Ti2Co2SiGe in No. 26, SL with (m, n) = (4, 4) by PBEsol -> electronic density of states near the Fermi level (within about 0.4 eV) 0.768 states/eV per atom
MnCoN2 in No. 115, SL with (m, n) = (1, 1) by rSCAN -> electronic density of states near the Fermi level (within about 0.4 eV) 0.721 states/eV per atom
β1-Ni3Si by LDA -> electronic density of states near the Fermi level (within about 0.4 eV) 0.623 states/eV per atom
YLu in No. 187, SL with (m, n) = (3, 3) by LAK -> electronic density of states near the Fermi level (within about 0.4 eV) 1.522 states/eV per atom
BaSrNi2Zn2Si2Ge2 in No. 3, SL with (m, n) = (2, 2) by PBEsol -> electronic density of states near the Fermi level (within about 0.4 eV) 0.495 states/eV per atom
B2 NiGa in No. 221 by WC -> electronic density of states near the Fermi level (within about 0.4 eV) 0.463 states/eV per atom
ZrNiCuAl in P-3m1 by r2SCAN+rVV10 -> electronic density of states near the Fermi level (within about 0.4 eV) 0.484 states/eV per atom
Ir4Co3Ni3 in No. 59, SL with (m, n) = (2, 2) by PBEsol -> electronic density of states near the Fermi level (within about 0.4 eV) 1.399 states/eV per atom, spin polarization near the Fermi level -13.78 %, maximum spin magnetic moment on a single atom 1.498 Bohr magnetons
CdSSe2 in C2/m by LDA -> electronic density of states near the Fermi level (within about 0.4 eV) 0.125 states/eV per atom
MoCo4Pt in No. 216 by AM05 (remark: doubtful) -> electronic density of states near the Fermi level (within about 0.4 eV) 1.502 states/eV per atom, spin polarization near the Fermi level -47.41 %, maximum spin magnetic moment on a single atom 1.208 Bohr magnetons
TiMoMgC in No. 186 by AM05 -> electronic density of states near the Fermi level (within about 0.4 eV) 0.654 states/eV per atom
IrPb2 in No. 225 by rSCAN -> electronic density of states near the Fermi level (within about 0.4 eV) 0.413 states/eV per atom
Hf2Zr2C2SeS in No. 156, SL with (m, n) = (2, 2) by r2SCAN -> electronic density of states near the Fermi level (within about 0.4 eV) 0.205 states/eV per atom
W2Pt2AlCu in No. 99, SL with (m, n) = (1, 1) by MS2 -> electronic density of states near the Fermi level (within about 0.4 eV) 0.567 states/eV per atom
La2AuZnGe2 in P-6m2 by r2SCAN -> electronic density of states near the Fermi level (within about 0.4 eV) 0.606 states/eV per atom
B2 MoW, SL with (m, n) = (1, 1) by LDA -> electronic density of states near the Fermi level (within about 0.4 eV) 0.545 states/eV per atom, Voigt–Reuss–Hill shear modulus 146.2 GPa, E_VRH 379.9 GPa, ν_VRH 0.299, speed of sound (longitudinal, polycrystalline) 5.769 km s⁻¹, polycrystalline transverse sound velocity 3.089 km s⁻¹